| crystal | case | method | remark | result |
|---|---|---|---|---|
| amorphous Si3N4 with 4.3 NH2 and 4.3 NH per nm², carrying the product of N-H* + CoCp2 → N-Co(C5H5)* + CpH | reaction Co(C5H5)* + H2 → CoH(C5H5)* + H* (with that H on an atom that held the fragment), 1.16 nm² cell, gas at 10 Pa | transition-state theory on ωB97M-V//r2SCAN+rVV10 | not checked against measurements; a bond of the adsorbed molecule is much longer than in the gas; includes a rearrangement of the surface; its edge-sharing tetrahedra may be unusually reactive; one patch of a glass that a learned potential made; the precursor's own reaction is doubtful; the reference surface relaxed to a lower form; the slab has a lower form | activation energy of the reaction from the adsorbed state, from the local Arrhenius slope at 250 °C 0.68 eV; log10[k(250 °C)/s⁻¹] for the adsorbed precursor state reacting 6.7; log10(forward TOF / s⁻¹) at 250 °C, without the back reaction -2.2 |
| non-crystalline HfO2 with 6.7 surface OH groups per square nanometer | reaction [C5H7O2]* + Hf(MeCp)2Me2 → Me* + [C5H7O2]Hf(MeCp)2Me* (Hf(MeCp)2Me2 = dimethylbis(methylcyclopentadienyl)hafnium) at a full inhibitor layer of acetylacetone (enol) (bound by Hacac + OH* → C5H7O2* + H2O; 3.3 per nm²), 1.19 nm² cell, gas at 10 Pa | transition-state theory on optB88-vdW//r2SCAN+rVV10 | not checked against measurements; from a constrained structure, not a true saddle; one patch of a glass that a learned potential made; with estimated vibrations | activation energy of the reaction from the adsorbed state, from the local Arrhenius slope at 250 °C 2.89 eV; log10[k(250 °C)/s⁻¹] for the adsorbed precursor state reacting -16.5; lg of the reactive collision probability at the surface at 250 °C -26.7 |
| Co (0001), bare | reaction Ru(EtCp)2 → Ru(EtCp)* + EtCp* (Ru(EtCp)2 = bis(ethylcyclopentadienyl)ruthenium) at a full inhibitor layer of butylphosphonic acid (bound by BuPO3H2 → PC4H10O3* + ½ H2; 5.4 per nm²), 1.47 nm² cell, gas at 10 Pa | transition-state theory on optB88-vdW//r2SCAN+rVV10 | not checked against measurements; a surface atom is drawn up, over an unknown barrier; from a constrained structure, not a true saddle; the top may be a constrained point on the way into the layer; with estimated vibrations | activation energy of the reaction from the adsorbed state, from the local Arrhenius slope at 250 °C 4.83 eV; log10[k(250 °C)/s⁻¹] for the adsorbed precursor state reacting -33.4; lg of the reactive collision probability at the surface at 250 °C -46.3 |
| bare Cu(100) | reaction Ru(EtCp)2 → C14H17Ru* + H* (by C-H scission; Ru(EtCp)2 = bis(ethylcyclopentadienyl)ruthenium) at a full inhibitor layer of butanethiol (bound by BuSH → C4H9S* + ½ H2; 5.9 per nm²), less one molecule per cell,, 1.01 nm² cell, gas at 10 Pa | transition-state theory on optB88-vdW//r2SCAN+rVV10 | not checked against measurements; a higher saddle may lie on the way; crowded by its periodic images; the reference layer relaxed to a lower form; with estimated vibrations | activation energy of the reaction from the adsorbed state, from the local Arrhenius slope at 250 °C 2.20 eV; log10[k(250 °C)/s⁻¹] for the adsorbed precursor state reacting -7.6 |
| bare W(110) | reaction MoCl5 → MoCl5* (between the inhibitors) at a full inhibitor layer of FC6H4NH2 (bound by FC6H4NH2 → C6H5NF* + ½ H2; 2.7 per nm²), 1.48 nm² cell, gas at 10 Pa | transition-state theory on rev-vdW-DF2//r2SCAN+rVV10 | not checked against measurements; each molecule is taken to wait as the bound ion; from a constrained structure, not a true saddle; the adsorbed precursor is ionized, so this holds only at about one per cell; the inhibitors move aside, over an unknown barrier; the top may be a constrained point on the way into the layer; with estimated vibrations | activation energy of the reaction from the adsorbed state, from the local Arrhenius slope at 400 °C 1.77 eV; log10[k(400 °C)/s⁻¹] for the adsorbed precursor state reacting -1.5 |
| wurtzite CoO(0001) with 5.7 bridging OH per nm² (a model of cobalt's native oxide) | reaction O-H* + MoO2Cl2 → O-MoO2Cl* + HCl at a full inhibitor layer of butylphosphonic acid (bound by BuPO3H2 → PC4H10O3* + H*; 2.8 per nm²), less one molecule per cell,, 1.40 nm² cell, gas at 10 Pa | transition-state theory on HSE06-D3(BJ)//r2SCAN+rVV10 | not checked against measurements; with estimated vibrations | activation energy of the reaction from the adsorbed state, from the local Arrhenius slope at 400 °C 0.69 eV; log10[k(400 °C)/s⁻¹] for the adsorbed precursor state reacting 7.2; log10(k_−1/s⁻¹) for the reverse step at 400 °C 11.2; lg of the reactive collision probability at the surface at 400 °C 0.0 |
| unpassivated (111)-oriented CoSi2 with a terminal Si-Co-Si trilayer | reaction Hf(NMe2)4 → Hf(NMe2)3* + NMe2* (Hf(NMe2)4 = tetrakis(dimethylamido)hafnium) at a full inhibitor layer of (dimethylamino)trimethylsilane (bound by SiMe3(NMe2) → SiC5H14N* + H*; 2.7 per nm²), 1.10 nm² cell, gas at 10 Pa | transition-state theory on rev-vdW-DF2//r2SCAN+rVV10 | not checked against measurements; a surface atom is drawn up, over an unknown barrier; from a constrained structure, not a true saddle; with estimated vibrations | activation energy of the reaction from the adsorbed state, from the local Arrhenius slope at 250 °C 4.42 eV; log10[k(250 °C)/s⁻¹] for the adsorbed precursor state reacting -35.2; lg of the reactive collision probability at the surface at 250 °C -49.2 |
| clean TiN (100) facet | reaction [C2H5S]* + Mo(CO)6 → [C2H5S]Mo(CO)5* + CO at a full inhibitor layer of ethanethiol (bound by EtSH → C2H5S* + ½ H2; 5.0 per nm²), 1.78 nm² cell, gas at 10 Pa | transition-state theory on optB88-vdW//r2SCAN+rVV10 | not checked against measurements; an unconfirmed saddle; its electronic state is in doubt; other bonds change too; with estimated vibrations | activation energy of the reaction from the adsorbed state, from the local Arrhenius slope at 250 °C 1.47 eV; log10[k(250 °C)/s⁻¹] for the adsorbed precursor state reacting -3.6 |
| clean p(2×2)-reconstructed Si(100) surface with asymmetric dimers | reaction SiCl4 → SiCl3* + Cl*, 1.18 nm² cell, gas at 10 Pa | transition-state theory on rev-vdW-DF2//r2SCAN+rVV10 | this method missed its lab check on sticking probabilities; a lower path may exist; the path was followed in a higher electronic state | activation energy of the reaction from the adsorbed state, from the local Arrhenius slope at 250 °C 0.29 eV |
| amorphous Ta2O5 with 4.7 OH per nm², carrying the product of O-H* + Mo(NMe2)4 → O-Mo(NMe2)3* + HNMe2 (with further changes of bonds) | reaction Mo(NMe2)2(NMe2·H)* + H2 → MoH(NMe2)(NMe2·H)* + HNMe2, 1.27 nm² cell, gas at 10 Pa | transition-state theory on rev-vdW-DF2//r2SCAN+rVV10 | not checked against measurements; one patch of a glass that a learned potential made; the precursor's own reaction is doubtful; the slab has a lower form | activation energy of the reaction from the adsorbed state, from the local Arrhenius slope at 250 °C 0.97 eV; log10[k(250 °C)/s⁻¹] for the adsorbed precursor state reacting 1.8; log10(k_−1/s⁻¹) for the reverse step at 250 °C 7.0; E_a,des of the gaseous product at 250 °C (Arrhenius) 0.53 eV; log10 k_des (k_des in s⁻¹) for the gaseous product at 250 °C 12.4; lg of the reactive collision probability at the surface at 250 °C -11.2 |
| 4H-SiC(0001), with one OH on each top Si atom | reaction O-H* + Hf(OtBu)4 → O-Hf(OtBu)3* + tBuOH (Hf(OtBu)4 = tetrakis(tert-butoxo)hafnium), 1.80 nm² cell, gas at 10 Pa | transition-state theory on rev-vdW-DF2//r2SCAN+rVV10 | this method missed its lab check on sticking probabilities; on the hexagonally stacked one of this polytype's two terraces | activation energy of the reaction from the adsorbed state, from the local Arrhenius slope at 250 °C 0.60 eV; log10[k(250 °C)/s⁻¹] for the adsorbed precursor state reacting 2.6; log10(k_−1/s⁻¹) for the reverse step at 250 °C 4.5; lg of the reactive collision probability at the surface at 250 °C -10.9 |
| Rh (111), bare | reaction [C4H9S]* + MoO2Cl2 → Cl* + [C4H9S]MoO2Cl at a full inhibitor layer of butanethiol (bound by BuSH → C4H9S* + ½ H2; 7.0 per nm²), less one molecule per cell,, 0.99 nm² cell, gas at 10 Pa | transition-state theory on r2SCAN+rVV10 | not checked against measurements; from a constrained structure, not a true saddle; r2SCAN+rVV10's magnetism here may be an artefact; the reference layer relaxed to a lower form; the top may be a constrained point on the way into the layer; with estimated vibrations | activation energy of the reaction from the adsorbed state, from the local Arrhenius slope at 400 °C 1.63 eV; log10 of the attempt frequency for reaction from the adsorbed state in s⁻¹ at 400 °C 12.6; log10[k(400 °C)/s⁻¹] for the adsorbed precursor state reacting 0.4; log10(k_−1/s⁻¹) for the reverse step at 400 °C 12.0; lg of the reactive collision probability at the surface at 400 °C -11.9 |
| amorphous WO3 with 4.1 OH per nm² (a model of tungsten's native oxide) | reaction O-H* + MoO2Cl2 → O-MoO2Cl* + HCl at a full inhibitor layer of 3-hexyne (bound by hexyne + H* → C6H11*; 2.7 per nm²), less one molecule per cell,, 1.46 nm² cell, gas at 10 Pa | transition-state theory on r2SCAN+rVV10 | not checked against measurements; one patch of a glass that a learned potential made; the top may be a constrained point on the way into the layer; with estimated vibrations | activation energy of the reaction from the adsorbed state, from the local Arrhenius slope at 400 °C 0.38 eV; log10 of the attempt frequency for reaction from the adsorbed state in s⁻¹ at 400 °C 12.0; log10[k(400 °C)/s⁻¹] for the adsorbed precursor state reacting 9.2; log10(k_−1/s⁻¹) for the reverse step at 400 °C 12.5; lg of the reactive collision probability at the surface at 400 °C -3.6 |
| (0001) facet of wurtzite-type ZnO bearing 5.6 bridging hydroxyl (OH) groups per square nanometer | reaction Mo(CO)6 → MoC6O6* (in which the surface's O-H bond parts), 1.08 nm² cell, gas at 10 Pa | transition-state theory on optB88-vdW//r2SCAN+rVV10 | r2SCAN+rVV10 missed its lab check on sticking probabilities; the polar slab has an unscreened field | activation energy of the reaction from the adsorbed state, from the local Arrhenius slope at 250 °C 0.26 eV; log10[k(250 °C)/s⁻¹] for the adsorbed precursor state reacting 9.5; log10(k_−1/s⁻¹) for the reverse step at 250 °C 4.7; log10(forward TOF / s⁻¹) at 250 °C, without the back reaction 1.2 |
| Ru (0001), bare | reaction Ru(tmm)(CO)3 → Ru(tmm)(CO)2* + CO* (Ru(tmm)(CO)3 = tricarbonyl(trimethylenemethane)ruthenium) at a full inhibitor layer of FC6H4NH2 (bound by FC6H4NH2 → C6H5NF* + ½ H2; 2.5 per nm²), less one molecule per cell,, 1.57 nm² cell, gas at 10 Pa | transition-state theory on r2SCAN+rVV10 | not checked against measurements; from a constrained structure, not a true saddle; the top may be a constrained point on the way into the layer; with estimated vibrations | activation energy of the reaction from the adsorbed state, from the local Arrhenius slope at 250 °C 0.33 eV; log10 of the attempt frequency for reaction from the adsorbed state in s⁻¹ at 250 °C 13.5; log10[k(250 °C)/s⁻¹] for the adsorbed precursor state reacting 10.3; log10(k_−1/s⁻¹) for the reverse step at 250 °C -17.9; lg of the reactive collision probability at the surface at 250 °C -2.2 |
| bare cubic TaN(100), distorted | reaction [C5H14NSi]* + HfCl4 → Cl* + [C5H14NSi]HfCl3* at a full inhibitor layer of (dimethylamino)trimethylsilane (bound by SiMe3(NMe2) → SiC5H14N* + ½ H2; 1.9 per nm²), 1.54 nm² cell, gas at 10 Pa | transition-state theory on r2SCAN+rVV10 | not checked against measurements; an upper limit; from a constrained structure, not a true saddle; its electronic state is in doubt; other bonds change too; the ideal slab's distortion is peculiar to this cell; the true top may be higher; with estimated vibrations | activation energy of the reaction from the adsorbed state, from the local Arrhenius slope at 250 °C 4.40 eV; log10 of the attempt frequency for reaction from the adsorbed state in s⁻¹ at 250 °C 13.1; log10[k(250 °C)/s⁻¹] for the adsorbed precursor state reacting -29.3; lg of the reactive collision probability at the surface at 250 °C -21.6 |